Simulation summary

Crystal & Symmetry & Case & Theory & DOS near E$_{F}$ (about ±0.4 eV) [states/eV per atom] \\
\hline
CHfSZr & P$\bar{6}$m2 & F$_{S}$ center (next to 6 Hf), 1-in-8 replacement & DFT (PBEsol) & 0.276 \\